Crystal	Space group	Case	Method	Energy relative to the unstrained cell [meV/atom]	Uniaxial stress, positive in tension [GPa]
PdVTa4	Amm2	ε_[100] = +2%, uniaxial	MACE-MPA-0 (machine-learned potential)	2.374	2.256